Calculated properties

With DFT-HSE06, we obtain for CaMgPd6 (space group P4/mmm) a density of states within about 0.2 eV of the Fermi energy of 0.568 states/eV per atom.
Calculations on TaWCN (space group Pm) with DFT-HSE06 yield a density of states within about 0.2 eV of the Fermi energy of 0.042 states/eV per atom.
With DFT-PBEsol, we obtain for ordered In₀.₅Ga₀.₅Te (space group P4/mmm) (at 1.5 GPa) (remark: doubtful) a density of states within about 0.2 eV of the Fermi energy of 0.439 states/eV per atom and an avg. Fermi velocity vF of 8.034 10⁵ m/s.
Calculations on MnPt₅Fe₂ (space group I4/mmm) with BEEF-vdW (remark: not the ground state) yield a density of states within about 0.2 eV of the Fermi energy of 0.829 states/eV per atom, a spin polarization ratio near the Fermi energy of -33.29 % and a maximum local spin moment of 3.813 μ_B.
With DFT-PBEsol, we obtain for full-Heusler TiRu₂Ge (+3.6% shear strain between [110] and [001]) a density of states within about 0.2 eV of the Fermi energy of 0.048 states/eV per atom, an E_strain of 6.645 meV per atom and a shearing stress (τ) of 4.337 GPa.
Calculations on MgLaPdSi2 (space group I-4m2) with DFT-HSE06 yield a density of states within about 0.2 eV of the Fermi energy of 0.203 states/eV per atom.
Calculations on TaMoCN (space group P-3m1) with WC yield a density of states within about 0.2 eV of the Fermi energy of 0.234 states/eV per atom.
Calculations on WRuIr₂ (space group Ama2) with DFT-HSE06 (remark: doubtful) yield a density of states within about 0.2 eV of the Fermi energy of 0.312 states/eV per atom.
With DFT-PBEsol, we obtain for NbTi₂C₂N (space group P3m1) a density of states within about 0.2 eV of the Fermi energy of 0.341 states/eV per atom, a G_VRH of 198.1 GPa, an aggregate Young's modulus Y (VRH) of 483.4 GPa, a stiffness matrix element C11 of 544.3 GPa, a stiffness matrix element C12 of 140.0 GPa and a stiffness matrix element C13 of 177.8 GPa.
With r²SCAN+SOC, we obtain for Ga₄NP₂Bi (space group R3m) a density of states within about 0.2 eV of the Fermi energy of 0.150 states/eV per atom.
Calculations on In4GeS3 (space group I4/mmm) with r²SCAN+SOC yield a density of states within about 0.2 eV of the Fermi energy of 0.250 states/eV per atom.
Calculations on Mg₂Ge (space group P4/nmm) with TASK yield a density of states within about 0.2 eV of the Fermi energy of 0.169 states/eV per atom.
Calculations on rock-salt VC (space group Fm-3m) with DFT (LDA) yield a density of states within about 0.2 eV of the Fermi energy of 0.546 states/eV per atom and an avg. Fermi velocity vF of 4.789 10⁵ m/s.
With optB88-vdW, we obtain for ThSiSe (space group I4/mmm) a density of states within about 0.2 eV of the Fermi energy of 0.170 states/eV per atom.
Calculations on NbRu₃B (space group Pm3̄m) with MS2 yield a density of states within about 0.2 eV of the Fermi energy of 0.296 states/eV per atom.
Calculations on Hf2Au2CuZnAl2 (space group P-4m2) with r²SCAN+SOC yield a density of states within about 0.2 eV of the Fermi energy of 0.318 states/eV per atom.